Computed values

## trigonal ordered TaPtSe2.5Te1.5 [P3m1, no. 156], neutral Li_{i} defect, 36-atom simulation cell
rVV10 results
electronic density of states near the Fermi level (within about 0.4 eV): 0.453 states/eV per atom